Simulation summary

Co substituting for Al at the coincidence interface of Al3Sc(111) with N-terminated TiN(111) (most stable site, one solute atom per 0.87 nm², matched at 1:4 surface cells, rotated by 0°, TiN strained by -3.4% and -3.4%) was studied in DFT-r2SCAN (remark: an idealized interface, with no sites tried inside the TiN), where its nearest Sc neighbor distance of the Co solute equals 2.74 Å, its nearest Al neighbor distance of the Co solute equals 2.77 Å, its Co solute charge from Bader analysis equals -1.10 e, its m_Hirshfeld of the Co solute equals 1.42 μ_B and its Voronoi atomic volume of segregated Co equals 16.1 Å^3.